DFT results

tetragonal YZn3Al4 (P4/mmm) by HSEsol => calculated band gap 0.00 eV
Ba2SrS3 (P-3m1) by DFT (LDA) (remark: without LO-TO splitting) => highest-frequency Γ mode without LO–TO splitting 251 cm^-1